crystal  symmetry  system  method  calculated Eg [eV]  lab value
trigonal BaLaAu2Sn2  P-3m1  +1.5% [0001] uniaxial strain  HSE  0.00  -
rhombohedral RbO3Br  R3m  -  HSE  5.40  -
Al2O3  R3m  -  r²SCAN  5.06  Al2O3 (α, R-3c): band gap = 8.8 eV (300 K)
orthorhombic LuScTe2BrCl  Pmm2  -3% biaxial strain parallel to (001)  r2SCAN+rVV10  0.55  -
tetragonal HfGaS  P4/nmm  -  HSEsol+SOC  0.00  -
tetragonal B2NP  P-4m2  -2% [001] uniaxial strain  HSE03  1.07  -
orthorhombic Ba2SrCa  Pmmm  -  r²SCAN  0.00  -
hexagonal YCuSn  P6_3mc  keeping the ZrCuSn lattice  HISS  0.00  -